crystal & space group & method & result \\
\hline
iron rhodium oxide Fe2RhO6 & P4_2/mnm, tetragonal & r2SCAN+U & Fe magnetic moment 3.69 μ_B; Rh magnetic moment -0.73 μ_B \\
intermetallic YMgPt2Ga2 & P-3m1, trigonal & r2SCAN & ρλ along the worst axis 11.5 ×10⁻¹⁶ Ω m² \\
C10H16 & P-42_1c, tetragonal & r2SCAN+rVV10 & second-order elastic constant C11 20.7 GPa; second-order elastic constant C12 5.2 GPa; second-order elastic constant C13 9.4 GPa; second-order elastic constant C33 16.5 GPa; second-order elastic constant C44 9.8 GPa; second-order elastic constant C66 8.0 GPa \\
In2PoSe2 & I4_1md, tetragonal & r2SCAN+rVV10 shifted to the HSE06 gap & theoretical energy difference ΔE (absorption onset minus band gap) 0.04 eV; direct absorption edge (α = 10 μm⁻¹) 2.66 eV; direct absorption coefficient at 589 nm 2.7 per μm; η_max of an ideal 0.5 μm thick solar cell (direct transitions only) 24.4 % \\